Task: estimate the scalar-relativistic r2SCAN result for an isolated neutral B–La atom pair (lowest-lying electronic state obtained).
Answer: energy spacing of the two most stable electronic configurations identified at an interatomic distance of 0.15 Å 0.20 eV, energy spacing of the two most stable electronic configurations identified at an interatomic distance of 0.2 Å 0.07 eV, energy spacing of the two most stable electronic configurations identified at an interatomic distance of 0.25 Å 0.14 eV, energy spacing of the two most stable electronic configurations identified at an interatomic distance of 0.45 Å 0.82 eV, energy spacing of the two most stable electronic configurations identified at an interatomic distance of 0.5 Å 0.27 eV and energy spacing of the two most stable electronic configurations identified at an interatomic distance of 0.7 Å 0.55 eV

Q: What does PBE0-D3(BJ)/SMD//B3LYP-D4 give for the aqueous reaction H2SO4 + Zn(OH)(OZn(OH)(H2O)2)(H2O)2 → Zn(OH)(OS(O)2(OH))(H2O)2 + Zn(OH)2(H2O)2 (1 molar in pure water, molecules treated as undissociated, explicit solvent omitted) (remark: checked against only a few measurements)?
A: The reaction free energy at 25 °C is -75.5 kJ/mol.

Q: What does DFT-LDA give for monoclinic (P21/c) ZrO2 with La on 6.25% of the cation sites, compensating vacancies on 1.56% of the O sites and uncompensated vacancies on 3.12% of the O sites (stress-free, one quasi-random Zr30La2O61 cell) (remark: not checked against measurements)?
A: The calculated band gap (counting any defect levels) is 0.3 eV.

Task: estimate the DFT (r2SCAN) result for a Re-for-Zr substitution in monoclinic zirconium oxide (space group P2₁/c, no. 14) (total magnetization (μB): 1 for q = +2, 2 for q = +1) (remark: the host also self-traps holes; such barriers missed their lab check, and real ones can be far lower).
Answer: classical barrier for hole capture at charge state +1 (configuration-coordinate diagram) 0.13 eV and Marcus barrier for hole capture in charge state +1 0.10 eV

Task: estimate the DFT (r2SCAN) result for a-In-Ga-Zn-O (In:Ga:Zn = 2:2:1) containing an H_i defect (total charge -1, r(H–In)₁ = 1.84 Å, r(H–In)₂ = 1.90 Å, r(H···O) = 2.52 Å to the nearest O) (remark: a learned potential made the glass; this method's wavenumbers just missed their lab check).
Answer: highest H vibrational frequency in the harmonic approximation 1566 cm-1 and Bader net charge on hydrogen -0.42 e

Q: What does PBE0-D3(BJ)//ωB97X-D3(BJ) give for the gas-phase dissociative electron attachment e⁻ + ZnEt(SMe) → Zn(SMe) + C2H5⁻ (remark: not checked against measurements)?
A: The thermodynamic threshold (T = 0 K) is 3.08 eV.

Q: What does ωB97X-D3(BJ) give for the saddle point for gas-phase formation of GeH₃SiH₃ from SiH₄ and GeH₂ by insertion (singlet pathway)?
A: The magnitude of the imaginary vibrational frequency is 436 cm-1 and the net Hirshfeld charge on the first reactant moiety is 0.05 e.

Q: What does harmonic transition-state theory on RPBE//rev-vdW-DF2 give for the reaction Al(C2H5)3Cl* + Rh(CO)2* → Al(C2H5)2Cl* + Rh(C2H5)(CO)2* on Al/Rh-terminated RhAl(110) (remark: only an estimate, as no saddle converged)?
A: The log10 of the forward reaction rate per site in s⁻¹ at unit coverages and 200 °C is 6.9, the log10 of the forward reaction rate per site in s⁻¹ at unit coverages and 300 °C is 7.9, the log10 of the forward reaction rate per site in s⁻¹ at unit coverages and 400 °C is 8.6 and the log10 of the backward rate constant in site⁻¹ s⁻¹ at 300 °C and unit coverages is 5.6.

Task: estimate the RPBE result for a substitutional Zr atom in fcc metallic rhodium (remark: the same calculation in PBEsol missed its lab check).
Answer: diagonal component of the isotropic elastic dipole tensor, P11 = P22 = P33 (positive for lattice expansion) 9.6 eV

Task: estimate the optB88-vdW//rev-vdW-DF2 result for the reaction SiBr2I* → SiBr2* + I* on Si-terminated ZrSi2(021) (axes c < a < b) (remark: not checked against measurements).
Answer: reaction energy with each species adsorbed separately -0.89 eV

Task: estimate the B2GP-PLYP-D3(BJ)//ωB97X-D3(BJ) result for the gas-phase dissociative ionization e⁻ + GeCl3(OCH2CF3) → GeCl2(OCH2CF3) + Cl⁺ + 2 e⁻ (remark: not checked against measurements).
Answer: thermodynamic threshold (T = 0 K) 16.68 eV

Q: What does DD-RSH-CAM give for a Si-for-Hf substitution in monoclinic hafnium dioxide (remark: the carriers may be the host's own; a charge may not be stable)?
A: The transition level ε(+4/+2) measured from the VBM is 1.18 eV, the transition level ε(+4/+2) measured down from the CBM is 5.61 eV, the transition level ε(+2/0) measured from the VBM is 1.91 eV and the transition level ε(+2/0) measured down from the CBM is 4.87 eV.